First-principles data

At the r²SCAN level, Ga substituting for Al (8-fold site) in intermetallic HfNi4Al3 (R-3m, No. 166) (1 in 12) shows a density of states within about 0.4 eV of the Fermi level of 0.510 states/eV per atom.

According to optB88-vdW, the lanthanum yttrium arsenide LaY5As6 (C2/m, No. 12) has a density of states within about 0.4 eV of the Fermi level of 0.119 states/eV per atom.

At the HSE level, a neutral vacancy on the Te sublattice (5-fold site) in Sc4AsTe4 (C2/m, No. 12) (27-atom cell) shows a density of states within about 0.4 eV of the Fermi level of 0.342 states/eV per atom.

According to HISS, neutral antisite Si on the Ge sublattice in SrRhGe2Si (I4mm, No. 107) (25-atom cell) has a density of states within about 0.4 eV of the Fermi level of 0.300 states/eV per atom.

At the GGA-PBEsol level, Y2RhPd (P4/mmm) shows a density of states within about 0.4 eV of the Fermi level of 0.564 states/eV per atom.

At the r2SCAN+SOC level, In substituting for Ga (4-fold site) in Ca2Ir4Ga3Al (P-4m2) (1 in 12) shows a density of states within about 0.4 eV of the Fermi level of 0.395 states/eV per atom.

At the GGA-PBEsol level, Au substituting for Pt (site 3 of 5) in intermetallic VPt12Pd3 (P4/mmm, No. 123) (4.17% Au) shows a density of states within about 0.4 eV of the Fermi level of 1.346 states/eV per atom.

At the rev-vdW-DF2 level, Ca2AuCuP2 (P-6m2) (remark: doubtful: the average over energy may be far from the value at the Fermi level itself, and can even change the other way) shows a density of states within about 0.4 eV of the Fermi level of 0.258 states/eV per atom.